TaNbNi2 in P4/mmm, lattice parameters set to TaNbRu2 values
functional: GGA-PBEsol
nearest-neighbor distance averaged over all atoms: 2.686 Å
average Ni-site bond length (13 nearest neighbors): 2.852 Å